When an m-HfO₂ (-111) slab in vacuum (P21/c, 6 cation layers) (1 Hf of the outermost cation layer replaced by Mg, with 1 O vacancy, per 44 Å² cell, no adsorbates) is calculated with PBEsol on r2SCAN+rVV10 geometries (remark: the same calculation in r2SCAN+rVV10 missed its lab check), the segregation energy from the film's middle (negative if favorable) is -1.708 eV per Mg. We ran r2SCAN+rVV10//rev-vdW-DF2 on BCl(ads) on Mo(111) (remark: the same calculation in rev-vdW-DF2 missed its lab check; some starts fell apart, so it may be short-lived) and found that its formation energy (gas-phase references: BH₃, HCl, H₂) is -2.73 eV. We ran dielectric-dependent range-separated hybrid r2SCAN on a single C atom adsorbed on a suspended 2H-MoSe₂ monolayer (remark: the same atoms are lower as another defect; such values missed their lab check) and found that its E(+2/+1) - E_VBM is 0.12 eV, its E_CBM - E(+2/+1) is 2.32 eV, its ε(+2/+1) vs. vacuum is -5.87 eV, its E(+1/0) - E_VBM is 0.92 eV, its donor ionization energy (+1/0) is 1.51 eV and its ε(+1/0) vs. vacuum is -5.06 eV. We ran PBEsol on the band of the antisymmetric deformation of CH3 bonded to Si (6 modes per cell) at the reacting site after the step C-H* + SiMe3(NMe2) → C-SiMe3* + HNMe2 on diamond C(111):H surface (one H per top-layer C) (cell area 0.9 nm²) (remark: the product may have lower forms) and found that its intensity-weighted mean harmonic frequency is 1389 cm⁻¹. We ran ωB97M-V//ωB97X-D3(BJ) on gaseous NbF5(CO) (name: carbonylpentafluoroniobium) (remark: not checked against measurements; probably too low, as the hole spreads too widely) and found that its vertical ionisation energy (VIE) is 14.37 eV. We ran r2SCAN on N incorporated on the O sublattice adjacent to C incorporated on the Al sublattice in sapphire (alumina) (charge -2, C1 symmetry, atom: the defect's C, with 1 N as neighbours) and found that its largest eigenvalue of the on-site force-constant matrix (all other atoms held fixed) is 72.7 eV/Å², its on-site force constant along the intermediate principal axis (all other atoms fixed) is 12.5 eV/Å² and its lowest eigenvalue of the single-atom Hessian (all other atoms frozen) is 9.12 eV/Å². When the etch step (*Si)2(*SiH)SiF + HF(g) + H2O(g) → (*Si)2SiF2 + *SiH2 + H2O(g) (HF breaking the Si-Si dimer bond, with H2O as the proton's relay; doped with As; As in place of a subsurface Si, two bonds from the site) on Si(100)-(2×1):H with one H per dimer atom (1.18 nm² surface cell) is calculated with rev-vdW-DF2//r2SCAN+rVV10 (remark: not checked against measurements; a state is metallic, and so sensitive to the k-mesh), the E_coads (both molecules before reaction, negative when bound) is -0.77 eV. We ran optB88-vdW//r2SCAN+rVV10 on the reaction [C5H9O2]* + HfCp(NMe2)3 → NMe2* + [C5H9O2]Hf(C5H5)(NMe2)2* (HfCp(NMe2)3 = (cyclopentadienyl)tris(dimethylamido)hafnium) at a full inhibitor layer of pivalic acid (bound by tBuCOOH → C5H9O2* + ½ H2; 3.4 per nm²), less one molecule per cell, on bare copper(111) (1.48 nm² supercell) (remark: not checked against measurements; a lower path may exist) and found that its TS energy relative to separated reactants is 0.45 eV and its activation barrier relative to the adsorbed state is 1.83 eV. When the gas-phase dissociation Nb(NtBu)F2 → NbF2 + NtBu is calculated with r2SCAN-D4//ωB97X-D3(BJ) (remark: not checked against measurements), the BDE(0 K) is 5.11 eV. We ran LDA on r2SCAN+rVV10 geometries on a slab model of the orthorhombic Pca21 HfO₂ (101) surface (free-standing, 8 cation layers) (c as the polar axis, uptake of 1 HF per surface in a 36 Å² cell) (remark: not checked against measurements) and found that its energy of the parent bulk crystal relative to the bulk monoclinic (P21/c) phase is 48.6 meV per cation. We ran r2SCAN+rVV10//rev-vdW-DF2 on the reaction Ta(CH3O)* → Ta* + CH3O* on N-terminated ε-TaN(10-11) (remark: the same calculation in rev-vdW-DF2 missed its lab check) and found that its activation barrier relative to the adsorbed reactant is 1.31 eV. We ran TASK on a Si dangling bond (backed by three C) near the interface of SiO2 on the polar faces of 4H-SiC (model 2) (0.8 Å into the 4H-SiC from interface 1, the Si face, (0001), of 4H-SiC against SiO2) (remark: one site in one model; the same calculation in HSE06 failed its lab check) and found that its Et − Ev (+1/0), 4H-SiC is 1.48 eV and its Et − Ev (0/-1), 4H-SiC is 2.77 eV. When a Zn atom (with a share of the trapped electrons; neighbours O at 2.00, 2.11 and 2.21 Å; nearest metal Zn at 2.50 Å; 1.53 Å from the defect) at an O vacancy (charge 0; the missing O was bonded to 1 Ga and 3 Zn; nearest metals Zn at 1.5 Å, Zn at 1.6 Å, Zn at 1.9 Å, Ga at 2.6 Å and Zn at 3.1 Å) in a-In–Ga–Zn–O with cation ratio In:Ga:Zn = 1:3:6 is calculated with r2SCAN (remark: not checked against measurements; a learned potential made the glass; includes a lasting rearrangement of the glass; with the core hole its sign may differ), the initial-state chemical shift of the Zn 1s binding energy from its mean in the defect-free film is 0.96 eV and the Zn 1s binding energy shift in the initial-state approximation, relative to the same atom without the defect is 0.89 eV. We ran B3LYP-D4/C-PCM with no outer waters on aqueous-phase [Pt(NO₃)(H₂O)₃]+ (square planar, singlet, ligand bound by 1 O; ligand, in any protonation state: nitrate) and found that its distance between platinum and the coordinating oxygen of the ligand is 2.017 angstrom, its distance from Pt to the nearest coordinated water oxygen is 2.035 angstrom and its length of the longest platinum–water bond is 2.050 angstrom. When a substrate-free layer, 0.78 nm thick, parallel to the (111) plane of ruthenium aluminide (Pm-3m) (thickness 9 atomic layers, two Al-terminated surfaces, plus an ordered top-side O adlayer, areal density 6.5 at./nm², T = 300 K, I ∥ [1-21]) is calculated with r2SCAN (remark: not checked against measurements), the width-normalised Sharvin conductance GSh/W is 5.57 G₀/nm, the conductance per unit cross-section in the ballistic limit is 0.557 ×10¹⁵ S/m², the ballistic conductance per unit area relative to bulk is 0.407, the conductivity relative to bulk at the same constant relaxation time is 0.241 and the G_bal/G_bal,clean along the same crystal direction is 1.11. We ran a collision-limit estimate on CCSD(T)//PBE0-D3(BJ) on the gas-phase reaction SiH3Et → SiH3 + Et (remark: not checked against measurements) and found that its upper bound on log10(k∞/s⁻¹) at 200 °C is -19.6, its upper bound on log10(k∞/s⁻¹) at 300 °C is -12.9 and its upper bound on log10(k∞/s⁻¹) at 400 °C is -8.2.